Crystal	Space group	Case	Method	Remark	Result
polar o-HfO<sub>2</sub> co-doped on the cation sublattice with Sc (12.5%) and W (6.25%)	-	stress-free boundary conditions, one quasirandom Hf<sub>26</sub>Sc<sub>4</sub>W<sub>2</sub>O<sub>64</sub> simulation cell, whole-cell polarization switching that swaps polar and spacer layers	DFT (LDA)	the same calculation in r2SCAN+rVV10 missed its lab check; another path to the same state is lower; real films switch at far lower fields	E<sub>c</sub> (intrinsic, max. path slope, forward) 15.7 MV/cm; E<sub>c</sub>,int from the path's maximum slope, backward direction 16.5 MV/cm
substitutional Mg atom in the topmost atomic layer of the stepped Rh(211) surface	-	-	r2SCAN+rVV10 on rescaled rev-vdW-DF2 geometries	the same calculation in rev-vdW-DF2 missed its lab check on pure metals; the slab may have a lower magnetic state	substitution energy of Mg for Rh relative to bulk Mg and bulk Rh -1.84 eV; segregation energy E<sub>seg</sub> with respect to the same type of site at a depth of 4.5 Å (negative if this site is favoured) -1.25 eV
zinc-blende GaAs	F-43m	Cr on Ga's site, charge 0, spin 3/2, about C3v symmetry, nucleus: Ga with 4 As at 2.44 to 2.45 Å, 4.1 Å from the atom with the most spin, mean of 3 alike	DFT-HSE06	the isotropic part lacks core polarization	isotropic hyperfine parameter a(⁶⁹Ga) 39.4 MHz; axial hyperfine coupling constant b of ⁶⁹Ga (with A∥ = a + 2b) 1.52 MHz
ordered Mg<sub>0.25</sub>Zn<sub>0.75</sub>Se	P-43m	Rh incorporated on the Mg sublattice (Rh<sub>Mg</sub>), atomically ordered alloy, each species in equilibrium with its pure elemental phase	rev-vdW-DF2 with HSE06 band edges	not checked against measurements	midgap formation energy 3.82 eV; most stable charge state with the Fermi level at midgap 0.00 e
OH adsorbed on hydroxylated monoclinic ZrO2(-111), with 2.3 terminal OH, 2.3 bridging OH and 2.3 H2O per nm²	-	molecular adsorption, coverage 0.75 nm⁻²	r2SCAN+rVV10	-	adsorbate net charge from Bader analysis -0.67 e; adsorption-induced vacuum level shift -0.02 eV; adsorbate spin magnetic moment from Hirshfeld partitioning (absolute value) 0.00 μ_B
fourth intermediate in the aqueous cleavage of the Si-N bond of Si(NH2)F2-N(SiH3)2 (a cluster model of silicon nitride) by HF with HCl	-	3 further explicit waters, etchant at 1 mol/L, its parts already together, associative path; at this point: adduct	B3LYP-D4/C-PCM	-	d(Si–N) for the bond to the leaving group 1.965 Å; interatomic distance between Si and O in the new bond 1.749 Å; angle between the newly formed bond and the leaving-group bond 92 deg
amorphous gallium zinc oxide with an atomic Ga:Zn ratio of 2:1	-	O atom (of a hydroxyl; neighbours Ga at 1.88 Å (which has 5 O), Zn at 2.01 Å (5 O); H at 0.972 Å; 0.97 Å from the defect) at interstitial H (charge -1; as a hydroxyl; nearest metals Ga at 2.4 Å, Zn at 2.5 Å, Zn at 2.7 Å, Ga at 3.2 Å and Ga at 3.2 Å)	DFT-r2SCAN	such values missed their lab check; a learned potential made the glass; metals trap two of the electrons; the sign means little, as η is near 1	C_Q(¹⁷O) -6.08 MHz; EFG asymmetry parameter η 0.90
elementary step NH<sub>3</sub>* → NH<sub>2</sub>* + H* on Ir(111) precovered with 1.9 cyclopentadienyl groups per nm²	-	lateral cell area: 1.61 nm²	optB88-vdW//rev-vdW-DF2	the same calculation in rev-vdW-DF2 missed its lab check on clean surfaces' barriers; the layer has a lower arrangement that the search missed; any barrier to entering the layer is left out	transition-state energy referenced to the vapour-phase reactant 0.21 eV